First-principles data

MgZrZn3 (Cmcm) / r2SCAN / mean atoms-in-molecules (AIM) charge on Mg: 1.48 e / mean atoms-in-molecules (AIM) charge on Zr: 1.34 e / mean atoms-in-molecules (AIM) charge on Zn: -0.94 e
Ni3PaO6 (R3) / r²SCAN+U / mean atoms-in-molecules (AIM) charge on Ni: 1.37 e / mean atoms-in-molecules (AIM) charge on Pa: 2.94 e / mean atoms-in-molecules (AIM) charge on O: -1.18 e
MgMn3(P2O7)2 (P21/c) / r²SCAN+U / mean atoms-in-molecules (AIM) charge on Mg: 1.81 e / mean atoms-in-molecules (AIM) charge on Mn: 1.61 e / mean atoms-in-molecules (AIM) charge on P: 3.88 e / mean atoms-in-molecules (AIM) charge on O: -1.58 e
SmNiAs (P-6m2) / r2SCAN / mean atoms-in-molecules (AIM) charge on Sm: 1.62 e / mean atoms-in-molecules (AIM) charge on Ni: -0.50 e / mean atoms-in-molecules (AIM) charge on As: -1.13 e
Zr3GeN (Cmcm) / r2SCAN / mean atoms-in-molecules (AIM) charge on Zr: 1.29 e / mean atoms-in-molecules (AIM) charge on Ge: -1.92 e / mean atoms-in-molecules (AIM) charge on N: -1.95 e
Ca5Pd4Ag (P4/mmm) / r2SCAN / mean atoms-in-molecules (AIM) charge on Ca: 1.33 e / mean atoms-in-molecules (AIM) charge on Pd: -1.39 e / mean atoms-in-molecules (AIM) charge on Ag: -1.10 e
Ir3Te4S2 (C2/m) / r2SCAN / mean atoms-in-molecules (AIM) charge on Ir: -0.08 e / mean atoms-in-molecules (AIM) charge on Te: 0.33 e / mean atoms-in-molecules (AIM) charge on S: -0.53 e
Ca2GaMoO6 (P21/c) / r²SCAN+U / mean atoms-in-molecules (AIM) charge on Ca: 1.60 e / mean atoms-in-molecules (AIM) charge on Ga: 2.03 e / mean atoms-in-molecules (AIM) charge on Mo: 2.63 e / mean atoms-in-molecules (AIM) charge on O: -1.31 e
NaSc3Cl8 (R-3m) / r²SCAN+rVV10 / mean atoms-in-molecules (AIM) charge on Na: 0.86 e / mean atoms-in-molecules (AIM) charge on Sc: 1.77 e / mean atoms-in-molecules (AIM) charge on Cl: -0.77 e
Hf4GeAs7 (Pm) / r2SCAN / mean atoms-in-molecules (AIM) charge on Hf: 1.74 e / mean atoms-in-molecules (AIM) charge on Ge: -0.37 e / mean atoms-in-molecules (AIM) charge on As: -0.94 e
YPt7P2 (I4/mmm) / r2SCAN / mean atoms-in-molecules (AIM) charge on Y: 1.82 e / mean atoms-in-molecules (AIM) charge on Pt: -0.35 e / mean atoms-in-molecules (AIM) charge on P: 0.32 e
NbAu4Zn3 (P4/mmm) / r2SCAN / mean atoms-in-molecules (AIM) charge on Nb: 1.13 e / mean atoms-in-molecules (AIM) charge on Au: -0.72 e / mean atoms-in-molecules (AIM) charge on Zn: 0.58 e
ordered GeSe1.5S0.5 (Cm) / r²SCAN+rVV10 / mean atoms-in-molecules (AIM) charge on Ge: 1.14 e / mean atoms-in-molecules (AIM) charge on Se: -0.52 e / mean atoms-in-molecules (AIM) charge on S: -0.73 e
RuPt2 (I4/mmm) / r2SCAN / mean atoms-in-molecules (AIM) charge on Ru: 0.42 e / mean atoms-in-molecules (AIM) charge on Pt: -0.21 e
CdBeTe2 (Pmn21) / r²SCAN+rVV10 / mean atoms-in-molecules (AIM) charge on Cd: 0.58 e / mean atoms-in-molecules (AIM) charge on Be: 1.55 e / mean atoms-in-molecules (AIM) charge on Te: -1.07 e
Tl2LaMnBr8 (P-1) / r²SCAN+U+rVV10 / mean atoms-in-molecules (AIM) charge on Tl: 0.72 e / mean atoms-in-molecules (AIM) charge on La: 2.03 e / mean atoms-in-molecules (AIM) charge on Mn: 1.42 e / mean atoms-in-molecules (AIM) charge on Br: -0.61 e
InO(OH) (P213) / r2SCAN / mean atoms-in-molecules (AIM) charge on In: 1.98 e / mean atoms-in-molecules (AIM) charge on O: -1.30 e / mean atoms-in-molecules (AIM) charge on H: 0.62 e
Ba6PtIn2O (Fm-3m) / r2SCAN / mean atoms-in-molecules (AIM) charge on Ba: 1.14 e / mean atoms-in-molecules (AIM) charge on Pt: -1.56 e / mean atoms-in-molecules (AIM) charge on In: -1.88 e / mean atoms-in-molecules (AIM) charge on O: -1.49 e
Sc3AlTe6 (Cmc21) / r²SCAN+rVV10 / mean atoms-in-molecules (AIM) charge on Sc: 1.68 e / mean atoms-in-molecules (AIM) charge on Al: 1.99 e / mean atoms-in-molecules (AIM) charge on Te: -1.17 e
Sr2Ag5Al5 (Amm2) / r2SCAN / mean atoms-in-molecules (AIM) charge on Sr: 1.40 e / mean atoms-in-molecules (AIM) charge on Ag: -1.35 e / mean atoms-in-molecules (AIM) charge on Al: 0.79 e
V3Cr3As2 (R32) / r2SCAN / mean atoms-in-molecules (AIM) charge on V: 0.70 e / mean atoms-in-molecules (AIM) charge on Cr: 0.19 e / mean atoms-in-molecules (AIM) charge on As: -1.34 e
Nb7Ru6B8 (P6/m) / r2SCAN / mean atoms-in-molecules (AIM) charge on Nb: 1.40 e / mean atoms-in-molecules (AIM) charge on Ru: -0.58 e / mean atoms-in-molecules (AIM) charge on B: -0.79 e
ZrSb (P63/mmc) / r²SCAN+rVV10 / mean atoms-in-molecules (AIM) charge on Zr: 1.43 e / mean atoms-in-molecules (AIM) charge on Sb: -1.43 e
CaRu2GaC (Cmcm) / r2SCAN / mean atoms-in-molecules (AIM) charge on Ca: 1.44 e / mean atoms-in-molecules (AIM) charge on Ru: -0.27 e / mean atoms-in-molecules (AIM) charge on Ga: 0.04 e / mean atoms-in-molecules (AIM) charge on C: -0.94 e
Y6As3TeSe2 (C2/m) / r²SCAN+rVV10 / mean atoms-in-molecules (AIM) charge on Y: 1.75 e / mean atoms-in-molecules (AIM) charge on As: -1.99 e / mean atoms-in-molecules (AIM) charge on Te: -1.45 e / mean atoms-in-molecules (AIM) charge on Se: -1.54 e
Ba2MgRh4Sb3 (P-4m2) / r2SCAN / mean atoms-in-molecules (AIM) charge on Ba: 1.24 e / mean atoms-in-molecules (AIM) charge on Mg: 1.50 e / mean atoms-in-molecules (AIM) charge on Rh: -0.92 e / mean atoms-in-molecules (AIM) charge on Sb: -0.10 e
Ni3Rh2 (R-3m) / r2SCAN / mean atoms-in-molecules (AIM) charge on Ni: 0.13 e / mean atoms-in-molecules (AIM) charge on Rh: -0.19 e
PrBiCu2O2Se2 (P4mm) / r2SCAN / mean atoms-in-molecules (AIM) charge on Pr: 2.09 e / mean atoms-in-molecules (AIM) charge on Bi: 1.81 e / mean atoms-in-molecules (AIM) charge on Cu: 0.36 e / mean atoms-in-molecules (AIM) charge on O: -1.31 e / mean atoms-in-molecules (AIM) charge on Se: -1.00 e
Ti6MoAl3 (P21/m) / r2SCAN / mean atoms-in-molecules (AIM) charge on Ti: 0.80 e / mean atoms-in-molecules (AIM) charge on Mo: -1.77 e / mean atoms-in-molecules (AIM) charge on Al: -1.02 e
LaCrB4 (Pbam) / r2SCAN / mean atoms-in-molecules (AIM) charge on La: 1.55 e / mean atoms-in-molecules (AIM) charge on Cr: 0.91 e / mean atoms-in-molecules (AIM) charge on B: -0.62 e
YSc3In4 (Pmma) / r2SCAN / mean atoms-in-molecules (AIM) charge on Y: 1.32 e / mean atoms-in-molecules (AIM) charge on Sc: 1.28 e / mean atoms-in-molecules (AIM) charge on In: -1.29 e
BiMnIn2S6 (P21/m) / r²SCAN+rVV10 / mean atoms-in-molecules (AIM) charge on Bi: 1.36 e / mean atoms-in-molecules (AIM) charge on Mn: 1.29 e / mean atoms-in-molecules (AIM) charge on In: 1.44 e / mean atoms-in-molecules (AIM) charge on S: -0.92 e